When HgZnSSe (space group R3m) (-3.6% uniaxial strain along [0001]) is calculated with HSE06, the computed smallest direct gap is 0.959 eV.
When O6SeW (space group P6/mmm, No. 191) is calculated with LDA (remark: doubtful), the density of states within about 0.4 eV of the Fermi level is 0.220 states/eV per atom.
We ran PBE+U on FeVBO4 (space group Pnma) and found that its net magnetic moment is 0.3 μB/atom.
We ran PBEsol on N2STi2 (space group Cmc21, No. 36) and found that its volume is 18 Å³/atom.
When Sc2ZnSiO6 (space group P21/c) (+1.5% shear strain between [100] and [010]) is calculated with PBEsol, the mean distance to the nearest neighbour is 1.870 Å, the shortest distance from O to its first shell of neighbours is 1.766 Å and the longest distance from O to its first shell of neighbours is 1.820 Å.
We ran r2SCAN on O2PbSn (space group R3m, No. 160) ((0001) plane strained biaxially by +3%) and found that its volume is 19 Å³/atom.
When Hg2Te3Zn (space group C2, No. 5) is calculated with PBEsol, the volume is 28 Å³/atom.
When Chevrel-phase LiMo6Se8 (space group R-3) (-3% biaxial strain in the (0001) plane) is calculated with PBEsol, the volume is 19 Å³/atom.
We ran optB88-vdW on Ba2O6OsTa (space group P4/mmm, No. 123) and found that its density of states within about 0.2 eV of the Fermi level is 0.414 states/eV per atom.
When Mg4MnO5 (space group I4/mmm) is calculated with rigid-ion Morse (force field), the elastic constant C44 is 97.31 GPa.
We ran PBEsol on CdSnAl4O8 (space group F-43m) (on the lattice of CdZnAl4O8) and found that its computed band gap is 1.1 eV.
When HfSi4C5 (space group P3m1) is calculated with optB88-vdW (remark: doubtful: it includes the strain energy of another functional's geometry), the formation energy is -0.2 eV/atom.